DFT results

As dangling bond (backed by one As, one Ga and one In) with added H near the interface of Al2O3 on As-terminated In0.5Ga0.5As(001), 1.3 Å into the In0.5Ga0.5As from interface 2, the lower As-terminated (001) face of In0.5Ga0.5As against Al2O3
functional: HSE06
remark: one site in one model; a lower structure may be missing; not checked against measurements
binding energy (positive if bound) relative to interstitial H 9.1 Å into the In0.5Ga0.5As (Fermi level at the VBM of In0.5Ga0.5As): 1.15 eV
binding energy (positive if bound) relative to interstitial H 9.1 Å into the In0.5Ga0.5As (Fermi level at mid-gap of In0.5Ga0.5As): 1.15 eV
binding energy (positive if bound) relative to interstitial H 9.1 Å into the In0.5Ga0.5As (Fermi level at the CBM of In0.5Ga0.5As): 1.15 eV